DFT results

Formula, Case, Method, Total spin-up minus spin-down population of the Ca atoms [electrons], Total spin-up minus spin-down population of the Ga atoms [electrons], Total spin-up minus spin-down population of the O atoms [electrons], Total spin-up minus spin-down population of the Si atoms [electrons]
monoclinic gallium oxide, "pair made of calcium replacing gallium and silicon replacing gallium, defect charge +1, S = 1/2, Ga positions (4 × O, d_avg = 1.84 Å) and (6 × O, d_avg = 2.00 Å), ~C1 point symmetry", HSE, 0.00, -0.01, 1.02, 0.00